P4$_2$/mnm molybdenum dioxide (100) covered by Fm-3m scandium antimonide (100); r2SCAN+rVV10; work of separation (WoS) 1.15 J m⁻²; shortest interatomic distance across the interface 1.93 Å; ΔΦ (ScSb relative to MoO$_2$) -1.87 eV
I41/amd HfSiO4(110) on Fm-3m CaTe(100); r2SCAN+rVV10; work of separation (WoS) 0.51 J m⁻²; shortest interatomic distance across the interface 2.42 Å; interface dipole 0.23 eV
P2/c gadolinium tantalate (001) covered by P6$_3$/mmc ruthenium(10-10); r2SCAN+rVV10 (remark: this method failed a lab check: work of separation); work of separation (WoS) 1.60 J m⁻²
Pm-3n V3Sb(110) on F-43m CdS(110); r2SCAN+rVV10 (remark: this method failed a lab check: work of separation); work of separation (WoS) 3.00 J m⁻²